Calculated properties

Compound; Symmetry; Case; Theory; Remark; Energy of substitution [eV]
orthorhombic LaInO3; Pnma; Lu-for-La substitution, 1 in 8; DFT (PBEsol); -; 0.33
α-Ta2C; P-3m1; Rh substituting for Ta, 1 in 18; DFT (r2SCAN); -; 1.94
Zr2PdNiCu2Ga2; P-4m2; Zn-for-Ga substitution, 1 in 8; DFT (r2SCAN); -; 0.55
Rh-Au-Sn compound RhAuSn2; P-3m1; Ni-for-Rh substitution, 1 in 9; PET-OMat-S (machine-learned potential); -; 0.56
Cd7Se3Te4; P1; As-for-Te substitution (site 2 of 4), 1 in 8; PET-OMat-S (machine-learned potential); -; 1.21
Ga7P3As3Sb; R3m; In-for-Ga substitution (site 5 of 7), 1 in 21; hybrid DFT (HSE06); -; 0.23
Hg3Zn5Te8 (mercury zinc telluride); Cm; Al-for-Zn substitution (site 3 of 4), 1 in 10; PET-OMat-S (machine-learned potential); -; 0.22
Hf3Si2 (hafnium silicide); P4/mbm; Al-for-Si substitution, 1 in 12; DFT (r2SCAN); -; 1.21
Hf4NiGe4 (hafnium nickel germanide); C2/m; vanadium-for-Hf substitution (14-fold site), 1 in 12; r2SCAN+rVV10+SOC; doubtful: it includes the strain energy of another functional's geometry; 1.57
Sr-Zn compound Sr4Zn; I4/mmm; Li-for-Zn substitution, 1 in 5; hybrid DFT (HSE06); -; 0.31
Mn6IrCo; P-6m2; Pd substituting for Co, 1 in 6; DFT (r2SCAN); -; -0.15
W-Mo-Al compound W2MoAl; Ama2; vanadium-for-Mo substitution, 1 in 8; hybrid DFT (HSE06); -; -0.29
Fe-Co-Ni compound FeCo8Ni; Pm; Ag-for-Fe substitution, 1 in 4; DFT (r2SCAN); -; 1.32
La-Sc compound La2Sc; R32; K-for-La substitution (next to 6 La and 6 Sc), 1 in 16; DFT (PBEsol); -; 1.70
Ta-Ni compound TaNi5; F-43m; Cu-for-Ni substitution (16-fold site), 1 in 20; PET-OMat-S (machine-learned potential); -; 0.06
InNbO4; P2/c; Na substituting for In, 1 in 4; r2SCAN+rVV10; -; 4.74
A15 Mo3Ge; Pm-3n; Zn substituting for Mo, 1 in 24; WC; doubtful: it includes the strain energy of another functional's geometry; 1.27
V3SnO8; P2; Ta substituting for V (site 2 of 3), 1 in 6; MS0; doubtful: it includes the strain energy of another functional's geometry; -1.50
β-GaN; -; Co-for-Ga substitution, 1 in 16; PET-OMat-S (machine-learned potential); -; 2.93
Mo-Co-Ga compound MoCoGa; F-43m; Re-for-Mo substitution, 1 in 8; DFT (r2SCAN); doubtful; 0.83
Ti3SnO8; P2; S substituting for O (site 2 of 4), 1 in 16; DFT (r2SCAN); -; 4.60
Pd5InSe (palladium indium selenide); P4/mmm; Br-for-Se substitution, 1 in 4; DFT (r2SCAN); -; 1.53
Pd-Zn-In compound PdZnIn4; P4/mmm; Sn-for-In substitution, 1 in 16; optB88-vdW; doubtful: it includes the strain energy of another functional's geometry; 0.04
Sc7Si2Te2; Imm2; Al-for-Si substitution, 1 in 6; hybrid DFT (HSE06); -; 1.13
Sn5Ge7; P2; Si substituting for Ge (site 4 of 4), 1 in 14; optB88-vdW; doubtful: it includes the strain energy of another functional's geometry; 0.21
Mg7In; C2/m; Ag substituting for In, 1 in 4; DFT (r2SCAN); -; 0.24
BaZrO3 (barium zirconium oxide); Imma; Ta-for-Zr substitution, 1 in 8; DFT (PBEsol); -; 1.99
TiAl3-type Pd3In; -; W-for-Pd substitution (site 2 of 2), 1 in 24; BEEF-vdW; doubtful: it includes the strain energy of another functional's geometry; 2.28
Hf5Ge3 (hafnium germanide); P63/mcm; Pb-for-Hf substitution (8-fold site), 1 in 20; MS1; doubtful: it includes the strain energy of another functional's geometry; 3.19
1T'-TaTe2; -; Se-for-Te substitution (site 3 of 3), 1 in 18; PET-OMat-S (machine-learned potential); doubtful: it includes the strain energy of another functional's geometry; -0.67
Ag2ZnGeSe4; I-4; B-for-Ge substitution, 1 in 5; vdW-DF-cx; doubtful: it includes the strain energy of another functional's geometry; 0.92
HfTiNiSi2 (hafnium titanium nickel silicide); I-4m2; Zr-for-Hf substitution, 1 in 5; r2SCAN+rVV10; -; -0.36